K2PbSTe (space group P21/m) by TASK -> calculated Eg^dir 2.164 eV